With r2SCAN meta-GGA, we obtain for interstitial F adjacent to a Si vacancy defect in 4H-SiC [P63mc] (4H polytype, charge -2, Cs symmetry, atom: the defect's F, with 1 C as neighbours) an on-site force constant (stiffest axis, with all other atoms held) of 30.1 eV/Å², an on-site force constant (middle axis, with all other atoms held) of 4.18 eV/Å² and an on-site force constant (softest axis, with all other atoms held) of 2.79 eV/Å².